Simulation summary

| Formula | Space group | Case | Method | Remark | Ionization energy [eV] |
|---|---|---|---|---|---|
| MgPb2Se3 | P-3m1 | (10-10) surface, 10.8 Å film | optB86b-vdW | - | 4.62 |
| rubidium silver mercury selenide RbAgHgSe₂ | No. 12 | (010)-oriented surface, 6.6 Å thick layer | r2SCAN | - | 4.46 |
| Rb₂ZrCl₂I₄ (001) surface | No. 12 | 12.8 Å thick layer | MS0 | - | 5.90 |
| PbI2 | P3m1 | sheet, 1 layer | HSE06 | - | 6.89 |
| Pb₃Sn₂S₄Se (110) surface | No. 107 | 11.7 Å thick layer | HSE06 | - | 4.14 |
| AlPSiS | No. 156 | freestanding sheet, 1-layer | r²SCAN+D3(BJ)-ATM | doubtful | 6.49 |
| Ge₂SnF₈ | No. 12 | freestanding sheet, 3L | HSE06 | - | 7.81 |
| Ag₂CdSiSe₂Te₂ (110) surface | No. 42 | 9.1 Å thick layer | r2SCAN | - | 5.42 |
| Cr2O3 | Immm | (010) surface, 3.9 Å film | SOGGA | not the ground state | 3.89 |
| rubidium strontium tin selenide Rb₂SrSn₂Se₄ | No. 12 | (100)-oriented surface, 7.9 Å thick layer | LAK | - | 4.79 |
| zirconium titanium oxide Zr₂TiO₆ | No. 136 | (101)-oriented surface, 8.5 Å thick layer | OFR2 | - | 7.54 |
| rubidium zinc phosphide RbZnP | No. 194 | (112̄0)-oriented surface, 8.1 Å thick layer | r²SCAN+D4 | - | 3.58 |
| cesium mercury fluoride Cs₂HgF₄ | No. 139 | (001)-oriented surface, 21.4 Å thick layer | N12-SX | - | 5.76 |
| SnTeS4 | - | sheet | HISS+SOC | - | 6.61 |
| Hf₅S₆Se₄ | No. 12 | freestanding sheet, 1-layer | HSE06+D3(BJ) | - | 6.52 |
| MgCd2Se3 | P-3m1 | (10-10) surface, 10.3 Å film | HSE06 | - | 5.37 |